Calculated properties

* CsPSeS2 [Immm, #71]: r²SCAN+rVV10 mean phonon frequency (Cs) 59 cm-1, mean phonon frequency (P) 389 cm-1, mean phonon frequency (Se) 139 cm-1, mean phonon frequency (S) 217 cm-1
* zinc antimonide (Zn3Sb2) [C2/m, #12]: r²SCAN+rVV10 mean phonon frequency 122 cm-1, Debye temperature of the mean phonon frequency 233 K, widest phonon gap 11 cm-1, zero point energy 22.6 meV/atom, isochoric specific heat at 298 K 0.273 J/(g K)